First-principles data

## CdI2-type PtSe2, sheet, 5-layer
DFT-PBE results
electronic density of states near the Fermi level (within about 0.2 eV): 0.197 states/eV per atom

## Ga4AlN5 (gallium aluminum nitride) (I-4), substitutional C impurity at the N site (C_N) (next to 4 Ga), sublattice concentration 1/15
DFT-PBEsol results
lattice constant a: 7.099 Å
c-axis length: 4.480 Å
avg. dopant–NN distance (4 neighbors): 1.957 Å
lattice volume change on a per-atom basis: 0.811 %

## Fe3Co10Ni (P3m1)
MACE-MPA-0 (machine-learned potential) results
bulk elastic modulus: 159 GPa

## (11-20)-oriented PdTeSe surface (P3m1), slab thickness = 5.9 Å
rev-vdW-DF2 results
surface formation energy: 0.77 J m⁻²